Crystal  Space group  System  Method  Remark  Result
monoclinic zirconium(IV) oxide  P21/c  Cl_O, 3-coordinate O site, mean O–Zr bond length 2.09 Å, spin-only moments 1 μB (charge +2) and 0 μB (charge +1)  DD-r²SCAN  one charge is never the lowest (negative U); the host itself traps this carrier about as well  (2+/+) charge transition level above the VBM 0.81 eV; (2+/+) charge transition level below the CBM 5.20 eV
4H-carborundum  -  N_C-N_C complex, lowest-energy configuration for each charge state  r²SCAN  the pair may not be bound; its two charges lie on unlike sites or axes; not checked against measurements  (+/0) charge transition level above the VBM 2.30 eV; d(ET − EV)/dp, +1/0 level 22 meV/GPa; d[EC − ε(+1/0)]/dP -20 meV/GPa
hafnon (hafnium(IV) silicate)  -  La_Hf-Y_Hf complex, lowest-energy configuration for each charge state  HSEsol  not checked against measurements  acceptor ionization energy (0/-) 0.47 eV; d(ET − EV)/dp, 0/-1 level -3 meV/GPa; d[EC − ε(0/-1)]/dP 26 meV/GPa
tetragonal rutile tin(IV) oxide  -  Al_Sn-In_Sn complex, lowest-energy configuration for each charge state  DD-r²SCAN  the pair may not be bound; not checked against measurements  (-/2-) charge transition level above the VBM 2.10 eV; d(ET − EV)/dp, -1/-2 level 1 meV/GPa; d[EC − ε(-1/-2)]/dP 53 meV/GPa
rhombohedral Bi2Se3  R-3m  interstitial Ag  r²SCAN+rVV10 with HSE06 band edges + a hydrogenic model with r²SCAN's band mass  a lower state may be missing; spin-orbit coupling matters here, and is left out; less sure for a partly filled d or f shell; this method missed its lab check  (+/0) charge transition level above the VBM 0.81 eV; donor ionization energy (+/0) 0.00 eV
alpha-beryllium monoxide  -  Cd_Be  HSE  the host's gap may be too narrow  (+/0) charge transition level above the VBM 0.30 eV; donor ionization energy (+/0) 9.27 eV
gallium monophosphide  -  Cd_Ga-H_i complex, lowest-energy configuration for each charge state  HSE  the pair may not be bound; not checked against measurements  (0/2-) charge transition level above the VBM 1.97 eV; d(ET − EV)/dp, 0/-2 level -17 meV/GPa; d[EC − ε(0/-2)]/dP -3 meV/GPa
trigonal lithium metaniobate  -  Au_Nb  DD-RSH-CAM  spin-orbit coupling matters here, and is left out; less sure for a partly filled d or f shell  (0/2-) charge transition level above the VBM 3.01 eV; (0/2-) charge transition level below the CBM 3.18 eV; (2-/3-) charge transition level above the VBM 3.80 eV; (2-/3-) charge transition level below the CBM 2.40 eV; (3-/4-) charge transition level above the VBM 4.17 eV; (3-/4-) charge transition level below the CBM 2.02 eV
sinoite (disilicon dinitride oxide)  -  Mo_Si  HSE  less sure for a partly filled d or f shell; the host's gap may be too narrow  (2-/4-) charge transition level above the VBM 5.73 eV; (2-/4-) charge transition level below the CBM 0.87 eV
zinc-blende BP  F-43m  Au on B's site  G0W0 from r²SCAN + r²SCAN relaxation energies  spin-orbit coupling matters here, and is left out; less sure for a partly filled d or f shell; a charge may not be stable; not converged with the cell's size; not checked against measurements  (2+/+) charge transition level above the VBM -0.07 eV
Ga7AlAs8  F-43m  K_Al, ordered alloy  DD-RSH-CAM  spin-orbit coupling matters here, and is left out; may be too deep; a charge may not be stable  (-/2-) charge transition level above the VBM 0.88 eV; (-/2-) charge transition level below the CBM 0.83 eV
Al7BN8  Cm  Au_B, ordered alloy  DD-RSH-CAM  spin-orbit coupling matters here, and is left out; less sure for a partly filled d or f shell; a lower state may be missing  (2+/+) charge transition level above the VBM 0.33 eV; (2+/+) charge transition level below the CBM 5.57 eV; (+/0) charge transition level above the VBM 1.27 eV; donor ionization energy (+/0) 4.63 eV; acceptor ionization energy (0/-) 1.94 eV; (0/-) charge transition level below the CBM 3.95 eV